Simulation summary

| Compound | Symmetry | Functional | Bulk modulus [GPa] |
|---|---|---|---|
| Co4Ga3Sn | Im-3m, no. 229 | r²SCAN+rVV10 | 180 |
| Al7FeO48Ta16 | Cmmm, no. 65 | r²SCAN | 250 |
| GaLa2Y | P4/mmm, no. 123 | r²SCAN | 43 |
| BiK7Te2 | Immm, no. 71 | r²SCAN+rVV10 | 15 |
| GeMo8Se47Ta16 | Cm, no. 8 | r²SCAN | 35 |
| BeCdIn8PbSe20Zn4 | I-4, no. 82 | r²SCAN+rVV10 | 39 |
| SbAsSeS2 | P21 | r²SCAN+D4 | 18 |
| LiVO3 (lithium metavanadate) | C2/c, no. 15 | r²SCAN+U | 20 |
| Al23GdO48Si5Zr | Pm, no. 6 | r²SCAN | 190 |
| Ni2Zn3Sn2 | P63/mmc | r²SCAN | 97 |
| Zr8CoNi3Pd4Sn8 | I-4m2 | r²SCAN | 128 |
| AuBr32Cl16Sr16Tl15 | P1, no. 1 | r²SCAN+rVV10 | 23 |
| C2Re3Tc | P6_3/mmc, no. 194 | r²SCAN | 410 |
| AgAl2AsS2 | Cmc2_1, no. 36 | r²SCAN | 69 |
| ZnI2 | I41/acd | r²SCAN+rVV10 | 12 |
| CaLu4NaO8Rb | Cmc2_1, no. 36 | r²SCAN | 113 |
| CrIr3 | P6_3/mmc, no. 194 | r²SCAN | 317 |
| Li2Sn3O7 | P-1 | r²SCAN+rVV10 | 79 |
| Ge6SbSc2Te12Y | C2/m, no. 12 | r²SCAN+rVV10 | 37 |
| Cu2O8Sr5 | I4/mmm, no. 139 | r²SCAN+U | 106 |
| CoTaTe2 | P21/c | r²SCAN | 29 |
| PdPtSe2 | P42/m | r²SCAN | 114 |
| AgO6Sr2Tc | P2_1/c, no. 14 | r²SCAN | 101 |
| CaHf2N3OSc | P4/nmm, no. 129 | GGA-PBEsol | 203 |
| AgPtRbS3 | P2_1/m, no. 11 | r²SCAN | 36 |
| N2WZn | R3m, no. 160 | r²SCAN | 266 |
| Cd2Zn2PSeSBr | P2221 | r²SCAN | 53 |
| Fe4Pt3Au | P4/mmm | r²SCAN | 203 |
| As2KOTi2 | I4/mcm, no. 140 | r²SCAN | 53 |
| GaAsO4 (gallium(III) arsenate) | C222_1, no. 20 | r²SCAN | 19 |
| BN2O4Rb2Y3 | R-3m, no. 166 | r²SCAN | 92 |
| N7Si6 | P6/m, no. 175 | r²SCAN | 163 |